{"formula": "Ca2Nb2O7", "sg": "C2/m", "xc": "DFT (PBEsol)", "Hill-averaged shear modulus G_H [GPa]": 29.80, "Young's modulus (Voigt–Reuss–Hill average) [GPa]": 80.64, "ν_H": 0.353, "longitudinal wave speed c_L in a polycrystal [km/s]": 6.031, "transverse sound velocity v_t of the polycrystalline aggregate [km/s]": 2.873}
{"formula": "Zr2WAu", "sg": "#225", "xc": "EAM (force field)", "Hill-averaged shear modulus G_H [GPa]": 25.95, "Young's modulus (Voigt–Reuss–Hill average) [GPa]": 73.76, "elastic stiffness constant C11 [GPa]": 159.7, "elastic stiffness constant C12 [GPa]": 154.0, "elastic stiffness constant C44 [GPa]": 73.45, "ν_H": 0.421}
{"formula": "NbWSi2C4", "sg": "#156", "xc": "PET-OMAD-S (machine-learned potential)", "Hill-averaged shear modulus G_H [GPa]": 37.92, "Young's modulus (Voigt–Reuss–Hill average) [GPa]": 107.4, "elastic stiffness constant C11 [GPa]": 332.4, "elastic stiffness constant C12 [GPa]": 125.3, "elastic stiffness constant C13 [GPa]": 148.4, "elastic stiffness constant C33 [GPa]": 425.5}
{"formula": "ordered GaP0.2As0.6Sb0.2", "sg": "#44", "xc": "DFT (PBEsol)", "Hill-averaged shear modulus G_H [GPa]": 41.38, "Young's modulus (Voigt–Reuss–Hill average) [GPa]": 103.1, "ν_H": 0.245, "Vickers hardness (empirical model) [GPa]": 6.249, "longitudinal wave speed c_L in a polycrystal [km/s]": 4.860}
{"formula": "SnGeMo2O8", "sg": "Imm2", "xc": "MACE-MPA-0 (machine-learned potential)", "remark": "not the ground state", "Hill-averaged shear modulus G_H [GPa]": 81.27, "Young's modulus (Voigt–Reuss–Hill average) [GPa]": 215.0, "highest Gamma-point phonon wavenumber of the calculated cell [cm^-1]": 713.2, "E_mix (ref. SnMoO4 and GeMoO4, both I41md) [meV/atom]": 7.477, "ν_H": 0.323, "longitudinal wave speed c_L in a polycrystal [km/s]": 7.188}
{"formula": "BeTe", "sg": "P42/mnm", "xc": "PET-OMAD-S (machine-learned potential)", "Hill-averaged shear modulus G_H [GPa]": 24.46, "Young's modulus (Voigt–Reuss–Hill average) [GPa]": 63.63, "total energy per atom referenced to the zinc-blende (B3) structure [meV/atom]": 64.91, "ν_H": 0.301, "longitudinal wave speed c_L in a polycrystal [km/s]": 4.194, "transverse sound velocity v_t of the polycrystalline aggregate [km/s]": 2.238}
{"formula": "CuInSiTe3Se", "sg": "#1", "xc": "PET-OMAD-S (machine-learned potential)", "Hill-averaged shear modulus G_H [GPa]": 19.71, "Young's modulus (Voigt–Reuss–Hill average) [GPa]": 49.93, "ν_H": 0.266, "longitudinal wave speed c_L in a polycrystal [km/s]": 3.300, "transverse sound velocity v_t of the polycrystalline aggregate [km/s]": 1.862, "θ_D from elastic constants [K]": 203.4}
{"formula": "Cs2KInBr2Cl2", "sg": "P2/m", "xc": "DFT (PBEsol)", "Hill-averaged shear modulus G_H [GPa]": 6.65, "Young's modulus (Voigt–Reuss–Hill average) [GPa]": 17.54, "highest Gamma-point phonon wavenumber of the calculated cell [cm^-1]": 127.1, "ν_H": 0.318, "longitudinal wave speed c_L in a polycrystal [km/s]": 2.650, "transverse sound velocity v_t of the polycrystalline aggregate [km/s]": 1.369}
{"formula": "Ca2PtAu5Al4", "sg": "Cmmm", "xc": "DFT (PBEsol)", "Hill-averaged shear modulus G_H [GPa]": 44.64, "Young's modulus (Voigt–Reuss–Hill average) [GPa]": 118.1, "highest Gamma-point phonon wavenumber of the calculated cell [cm^-1]": 358.4, "ν_H": 0.323, "longitudinal wave speed c_L in a polycrystal [km/s]": 4.120, "transverse sound velocity v_t of the polycrystalline aggregate [km/s]": 2.106}
{"formula": "LiTlGeF6", "sg": "#149", "xc": "PET-OMat-S (machine-learned potential)", "Hill-averaged shear modulus G_H [GPa]": 10.83, "Young's modulus (Voigt–Reuss–Hill average) [GPa]": 28.79, "elastic stiffness constant C11 [GPa]": 46.21, "elastic stiffness constant C12 [GPa]": 21.56, "elastic stiffness constant C13 [GPa]": 18.30, "elastic stiffness constant C33 [GPa]": 44.77}
{"formula": "ordered Ba2Sb0.5As0.5", "sg": "#123", "xc": "PET-OMat-S (machine-learned potential)", "Hill-averaged shear modulus G_H [GPa]": 11.09, "Young's modulus (Voigt–Reuss–Hill average) [GPa]": 28.80, "elastic stiffness constant C11 [GPa]": 37.53, "elastic stiffness constant C12 [GPa]": 21.47, "elastic stiffness constant C13 [GPa]": 11.71, "elastic stiffness constant C33 [GPa]": 49.01}
{"formula": "NiSe6I2", "sg": "#2", "xc": "rVV10", "Hill-averaged shear modulus G_H [GPa]": 11.97, "Young's modulus (Voigt–Reuss–Hill average) [GPa]": 30.48, "highest Gamma-point phonon wavenumber of the calculated cell [cm^-1]": 262.2, "ν_H": 0.273}
{"formula": "ordered TiPtSi0.25Ge0.75", "sg": "#215", "xc": "r2SCAN meta-GGA", "Hill-averaged shear modulus G_H [GPa]": 69.64, "Young's modulus (Voigt–Reuss–Hill average) [GPa]": 183.9, "highest Gamma-point phonon wavenumber of the calculated cell [cm^-1]": 342.8, "E_mix (ref. TiPtGe and TiPtSi, both F-43m) [meV/atom]": -1.151, "ν_H": 0.320, "longitudinal wave speed c_L in a polycrystal [km/s]": 5.213}
{"formula": "BAl4Sb5", "sg": "Cm", "xc": "PET-OMat-S+D3(BJ) (machine-learned potential)", "Hill-averaged shear modulus G_H [GPa]": 31.49, "Young's modulus (Voigt–Reuss–Hill average) [GPa]": 80.40, "ν_H": 0.277, "Vickers hardness (empirical model) [GPa]": 4.754, "longitudinal wave speed c_L in a polycrystal [km/s]": 4.743, "transverse sound velocity v_t of the polycrystalline aggregate [km/s]": 2.635}
{"formula": "ordered Mg0.2Cd0.2Zn0.6Se", "sg": "#44", "xc": "MACE-MPA-0 (machine-learned potential)", "Hill-averaged shear modulus G_H [GPa]": 20.14, "Young's modulus (Voigt–Reuss–Hill average) [GPa]": 53.25, "ν_H": 0.322, "longitudinal wave speed c_L in a polycrystal [km/s]": 4.032, "transverse sound velocity v_t of the polycrystalline aggregate [km/s]": 2.067, "θ_D from elastic constants [K]": 233.8}
{"formula": "Mg2TiGeSe6", "sg": "R3", "xc": "PET-OMAD-S (machine-learned potential)", "Hill-averaged shear modulus G_H [GPa]": 21.13, "Young's modulus (Voigt–Reuss–Hill average) [GPa]": 56.83, "elastic stiffness constant C11 [GPa]": 98.18, "elastic stiffness constant C12 [GPa]": 53.89, "elastic stiffness constant C13 [GPa]": 42.16, "elastic stiffness constant C33 [GPa]": 81.81}
{"formula": "NbPdGe", "sg": "#139", "xc": "MACE-MPA-0 (machine-learned potential)", "Hill-averaged shear modulus G_H [GPa]": 56.75, "Young's modulus (Voigt–Reuss–Hill average) [GPa]": 153.9, "elastic stiffness constant C11 [GPa]": 223.8, "elastic stiffness constant C12 [GPa]": 178.4, "elastic stiffness constant C13 [GPa]": 131.1, "elastic stiffness constant C33 [GPa]": 277.5}
{"formula": "Cs2SrMnI6", "sg": "#225", "xc": "HSEsol", "Hill-averaged shear modulus G_H [GPa]": 8.15, "Young's modulus (Voigt–Reuss–Hill average) [GPa]": 21.40, "elastic stiffness constant C11 [GPa]": 37.60, "elastic stiffness constant C12 [GPa]": 9.72, "elastic stiffness constant C44 [GPa]": 5.61, "highest Gamma-point phonon wavenumber of the calculated cell [cm^-1]": 143.3}
{"formula": "CsSnGaF6", "sg": "#1", "xc": "CAM-B3LYP", "Hill-averaged shear modulus G_H [GPa]": 10.12, "Young's modulus (Voigt–Reuss–Hill average) [GPa]": 25.67, "ν_H": 0.268, "longitudinal wave speed c_L in a polycrystal [km/s]": 2.748, "transverse sound velocity v_t of the polycrystalline aggregate [km/s]": 1.546, "θ_D from elastic constants [K]": 192.0}
{"formula": "HfIrCuSn", "sg": "I-4m2", "xc": "PET-OMAD-S (machine-learned potential)", "remark": "doubtful: the cell is unstable against strain in DFT", "Hill-averaged shear modulus G_H [GPa]": 21.90, "Young's modulus (Voigt–Reuss–Hill average) [GPa]": 62.96, "elastic stiffness constant C11 [GPa]": 220.7, "elastic stiffness constant C12 [GPa]": 116.5, "elastic stiffness constant C13 [GPa]": 165.6, "elastic stiffness constant C33 [GPa]": 172.8}
{"formula": "Li2LuYSe4", "sg": "#10", "xc": "PET-MAD-S 1.6 (machine-learned potential)", "Hill-averaged shear modulus G_H [GPa]": 28.69, "Young's modulus (Voigt–Reuss–Hill average) [GPa]": 70.74, "ν_H": 0.233, "longitudinal wave speed c_L in a polycrystal [km/s]": 3.885, "transverse sound velocity v_t of the polycrystalline aggregate [km/s]": 2.292, "θ_D from elastic constants [K]": 267.6}
{"formula": "LaMg2Zn2", "sg": "#139", "xc": "PET-MAD-S 1.6 (machine-learned potential)", "remark": "doubtful: the cell is unstable against strain in DFT", "Hill-averaged shear modulus G_H [GPa]": 17.43, "Young's modulus (Voigt–Reuss–Hill average) [GPa]": 47.28, "elastic stiffness constant C11 [GPa]": 63.92, "elastic stiffness constant C12 [GPa]": 58.21, "elastic stiffness constant C13 [GPa]": 42.42, "elastic stiffness constant C33 [GPa]": 79.26}
{"formula": "AlNbO4 (aluminium niobate)", "sg": "#216", "xc": "vdW-DF3-opt1", "Hill-averaged shear modulus G_H [GPa]": 20.06, "Young's modulus (Voigt–Reuss–Hill average) [GPa]": 56.26, "elastic stiffness constant C11 [GPa]": 112.8, "elastic stiffness constant C12 [GPa]": 87.38, "elastic stiffness constant C44 [GPa]": 27.22}
{"formula": "In2Ga2As3Sb", "sg": "P3m1", "xc": "DFT (PBEsol)", "Hill-averaged shear modulus G_H [GPa]": 26.35, "Young's modulus (Voigt–Reuss–Hill average) [GPa]": 68.12, "elastic stiffness constant C11 [GPa]": 89.28, "elastic stiffness constant C12 [GPa]": 40.01, "elastic stiffness constant C13 [GPa]": 28.93, "elastic stiffness constant C33 [GPa]": 120.5}
{"formula": "V3CrRu4", "sg": "Im-3m", "xc": "r2SCAN meta-GGA", "remark": "doubtful", "Hill-averaged shear modulus G_H [GPa]": 113.0, "Young's modulus (Voigt–Reuss–Hill average) [GPa]": 294.4, "highest Gamma-point phonon wavenumber of the calculated cell [cm^-1]": 275.5, "ν_H": 0.302, "longitudinal wave speed c_L in a polycrystal [km/s]": 6.506, "transverse sound velocity v_t of the polycrystalline aggregate [km/s]": 3.463}
{"formula": "Ru3CdAl4", "sg": "Pmmm", "xc": "PET-MAD-S 1.6 (machine-learned potential)", "Hill-averaged shear modulus G_H [GPa]": 99.61, "Young's modulus (Voigt–Reuss–Hill average) [GPa]": 248.9, "ν_H": 0.249, "longitudinal wave speed c_L in a polycrystal [km/s]": 6.239, "transverse sound velocity v_t of the polycrystalline aggregate [km/s]": 3.606, "θ_D from elastic constants [K]": 492.3}
{"formula": "ScGe2NbO8", "sg": "#82", "xc": "PET-MAD-S 1.6+D3(BJ) (machine-learned potential)", "Hill-averaged shear modulus G_H [GPa]": 86.02, "Young's modulus (Voigt–Reuss–Hill average) [GPa]": 228.2, "elastic stiffness constant C11 [GPa]": 431.7, "elastic stiffness constant C12 [GPa]": 175.5, "elastic stiffness constant C13 [GPa]": 126.2, "elastic stiffness constant C33 [GPa]": 297.7}
{"formula": "Pt4Pd3Al", "sg": "I4/mmm", "xc": "SevenNet-0 (machine-learned potential)", "Hill-averaged shear modulus G_H [GPa]": 40.31, "Young's modulus (Voigt–Reuss–Hill average) [GPa]": 111.7, "elastic stiffness constant C11 [GPa]": 198.1, "elastic stiffness constant C12 [GPa]": 155.7, "elastic stiffness constant C13 [GPa]": 148.0, "elastic stiffness constant C33 [GPa]": 176.8}
{"formula": "Y2Sc2As3S", "sg": "Cmmm", "xc": "PET-OMAD-S (machine-learned potential)", "Hill-averaged shear modulus G_H [GPa]": 52.52, "Young's modulus (Voigt–Reuss–Hill average) [GPa]": 131.2, "highest Gamma-point phonon wavenumber of the calculated cell [cm^-1]": 308.6, "E_mix (ref. Sc4As3S and Y4As3S, both Cmmm) [meV/atom]": 49.43, "ν_H": 0.249, "longitudinal wave speed c_L in a polycrystal [km/s]": 5.539}
{"formula": "Mg2VO3", "sg": "#12", "xc": "r2SCAN meta-GGA", "Hill-averaged shear modulus G_H [GPa]": 126.4, "Young's modulus (Voigt–Reuss–Hill average) [GPa]": 305.5, "maximum local spin moment [μ_B]": 2.283, "ν_H": 0.209, "longitudinal wave speed c_L in a polycrystal [km/s]": 8.927, "transverse sound velocity v_t of the polycrystalline aggregate [km/s]": 5.416}
{"formula": "Sr3P2", "sg": "C2/m", "xc": "DFT (PBEsol)", "Hill-averaged shear modulus G_H [GPa]": 17.54, "Young's modulus (Voigt–Reuss–Hill average) [GPa]": 45.24, "highest Gamma-point phonon wavenumber of the calculated cell [cm^-1]": 285.2, "ν_H": 0.289, "longitudinal wave speed c_L in a polycrystal [km/s]": 4.158, "transverse sound velocity v_t of the polycrystalline aggregate [km/s]": 2.263}
{"formula": "Sn2GeSSe5", "sg": "P3m1", "xc": "rVV10", "Hill-averaged shear modulus G_H [GPa]": 14.05, "Young's modulus (Voigt–Reuss–Hill average) [GPa]": 37.32, "elastic stiffness constant C11 [GPa]": 87.86, "elastic stiffness constant C12 [GPa]": 34.37, "elastic stiffness constant C13 [GPa]": 24.68, "elastic stiffness constant C33 [GPa]": 31.98}